trigonal IrCo3Ni2 (space group P3m1), (11-20) surface, t_film = 3.8 Å
functional: HISS
remark: doubtful: the run may have ended in a false, metastable or unconverged electronic or spin state
magnetic moment: 1.54 μB per atom

monoclinic KRbNaIrBr6 (space group Cm)
functional: DFT-LDA
remark: doubtful: it includes the strain energy of another functional's geometry
energy of mixing ΔE_mix (reference states: Rb2NaIrBr6 and K2NaIrBr6, both in space group P-3m1): 0.243 meV/atom

orthorhombic Au5Ag (space group Cmmm), Pd incorporated on the Ag sublattice, site fraction 1/6
functional: HSE06 hybrid DFT
electronic DOS in a window of about ±0.4 eV centered on the Fermi energy: 0.236 states/eV per atom

cubic CrAg3Se4 (space group P-43m), Zn incorporated on the Ag sublattice, site fraction 1/12
functional: r2SCAN meta-GGA
electronic DOS in a window of about ±0.4 eV centered on the Fermi energy: 0.476 states/eV per atom
spin polarization near the Fermi level: 38.03 %
net spin magnetization integrated over the cell: 5.583 Bohr magnetons
highest spin moment of any atom: 2.231 Bohr magnetons

ScZn2Ga2 (space group I4/mmm), (100) surface, 7.8 Å film
functional: DFT (PBEsol)
work function: 4.36 eV

tetragonal YbNi2B2C (ytterbium nickel borocarbide) (space group I4/mmm), Ge incorporated on the C sublattice, site fraction 1/5
functional: PET-OMat-S (machine-learned potential)
substitution energy: 2.67 eV

monoclinic MgTl2Cl4 (space group C2/m)
functional: HSE06 hybrid DFT
formation enthalpy: -1.47 eV atom⁻¹

trigonal CaAg2S2 (space group P-3m1), (10-11) surface, t_film = 9.5 Å
functional: TM
electron affinity: 3.47 eV

BaAg2Zn2 (space group I4/mmm), (100) surface, 9.4 Å film
functional: r²SCAN+SOC
surface energy γ: 0.70 J/m2

trigonal ordered Hf0.6Zr0.4S1.8Se0.2 (space group P3m1), neutral interstitial Se, 45-atom supercell, elemental reference states
functional: r²SCAN+D3(BJ)
formation energy: 1.67 eV

tetragonal ScTi2InC (space group P4/mmm), neutral In-site vacancy, 30-atom supercell, elemental reference states
functional: HSE06 hybrid DFT
remark: doubtful: it includes the strain energy of another functional's geometry
formation energy: 4.12 eV

tetragonal Ag8Ga (space group I4/mmm), neutral H interstitial, simulation box of 27 atoms
functional: r²SCAN+rVV10
electronic DOS in a window of about ±0.4 eV centered on the Fermi energy: 0.243 states/eV per atom

trigonal Mg3RhCu2 (space group P-3m1), (10-10) surface, t_film = 15.2 Å
functional: r2SCAN meta-GGA
surface energy γ: 1.29 J/m2

ilmenite nickel(II) titanate
functional: r2SCAN meta-GGA
remark: doubtful: two programs disagree under PBEsol
extinction coefficient at 193 nm: 1.677

orthorhombic BiAlO3 (space group Pcca), (001) surface, t_film = 4.9 Å
functional: WC
IP: 4.67 eV

tetragonal SrCuSi3 (space group I4mm)
functional: r²SCAN+D3(BJ)-ATM
electronic DOS in a window of about ±0.4 eV centered on the Fermi energy: 0.197 states/eV per atom

tetragonal Cs2MgSnTe4 (space group I-42m), (100) surface, t_film = 13.6 Å
functional: N12-SX
calculated band gap Eg: 2.23 eV

triclinic Ag5AuIn4Sb4 (space group P-1)
functional: SevenNet-l3i5 (machine-learned potential)
remark: doubtful: the cells may differ in a second way, such as a distortion that only some of them made, so their differences needn't come from the stated change
volume per atom: 24.9 Å³ per atom

cubic Sc2IrCo (space group Fm-3m), (110) surface, t_film = 11.1 Å
functional: DFT (PBEsol)
surface energy γ: 2.04 J/m2

monoclinic BiSe2 (bismuth diselenide) (space group C2/m), 2D form, 3 layers thick
functional: DFT-LDA
electron affinity: 4.32 eV

trigonal ordered AlP0.25As0.25Sb0.5 (space group P3m1), neutral Al-site vacancy (next to 3 P and 1 Sb), simulation box of 32 atoms
functional: DFT (PBEsol)
calculated largest spacing between adjacent energy levels near the Fermi level: 0.510 eV
calculated energy of the lowest unoccupied state relative to the highest occupied state: 0.000 eV

tetragonal Sr2SnSb2 (space group P4/mbm)
functional: PET-OMAD-S (machine-learned potential)
formation enthalpy: -0.77 eV atom⁻¹

orthorhombic MgCdZnSe3 (space group Imm2)
functional: r²SCAN+D3(BJ)
formation enthalpy: -0.99 eV atom⁻¹

orthorhombic InGa4Te7 (space group Pmn21)
functional: r2SCAN meta-GGA
formation enthalpy: -0.34 eV atom⁻¹